Computed values

Crystal; Space group; Method; n⊥c (λ = 589 nm); n (E ∥ c, λ = 589 nm)
SrAgSb; P63/mmc; r²SCAN+rVV10 shifted to the HSE06 gap; 4.54; 4.32